{"compound": "γ-trititanium pentoxide", "system": "substitutional W impurity at the Ti site (WTi) (site 1 of 2), 16.7% W", "method": "r²SCAN", "remark": "doubtful: a missing or small moment may come from starting with too little spin, or none", "D(E) averaged from about 0.4 eV below to about 0.4 eV above E_F [states/eV per atom]": 0.436}
{"compound": "C40 niobium digermanide", "system": "substitutional W impurity at the Nb site (WNb), 1 in 9", "method": "r2SCAN+SOC", "D(E) averaged from about 0.4 eV below to about 0.4 eV above E_F [states/eV per atom]": 0.330}
{"compound": "Ta₉Pd₂₅Si₂", "space_group": "Immm", "system": "middle pair", "method": "GGA-PBEsol", "D(E) averaged from about 0.4 eV below to about 0.4 eV above E_F [states/eV per atom]": 0.431, "energy change ΔE on forming the pair from isolated defects [eV]": 0.171}
{"compound": "NbTi₅Si₆", "space_group": "Immm", "method": "SOGGA", "D(E) averaged from about 0.4 eV below to about 0.4 eV above E_F [states/eV per atom]": 0.609}